Calculated properties

SnZnSeTe(11-20) surface (R3m) (8.1 Å film) was studied in DFT (PBE), where its theoretical smallest valence-to-conduction band gap at the same k-point equals 1.364 eV.